Calculated properties

Calculations on a nanosheet of Zr3Se2S4 (space group P-1) (1 layer) with HSE06@PBE yield an electron affinity χ of 4.72 eV.

Calculations on the (010) surface of HfO2 (space group P21212) (10.3 Å film) with DFT-PBEsol yield an electron affinity χ of 1.73 eV. Experimentally, HfO2 (phase not stated) has an electron affinity of 2.7 eV.

Calculations on a sheet of HfZrSe4 (space group P2/c) (1 layer) with rSCAN yield an electron affinity χ of 5.10 eV.

With DFT (LDA), we obtain for ilmenite-type LiNbO3 (0001) (space group R-3) (4.6 Å film) an electron affinity χ of 2.84 eV. Experiment gives LiNbO3 (R3c) an electron affinity of 1.5 eV.

Calculations on Pb5S4Se (100) (space group C2/m) (12.3 Å film) with HSE06@PBE yield an electron affinity χ of 3.67 eV.

With DFT-PBEsol, we obtain for Ga4AlAs5 (010) (space group Cm) (8.0 Å film) an electron affinity χ of 4.01 eV.

Calculations on LuNbO4 (110) (space group I4_1/amd) (7.6 Å film) with HSE06@PBE yield an electron affinity χ of 3.08 eV.

Calculations on zincblende CdSe (110) (space group F-43m) (10.9 Å film) with DFT-PBE yield an electron affinity χ of 4.49 eV. When CdSe (wurtzite, P63mc) is measured, the electron affinity is 4.95 eV (300 K).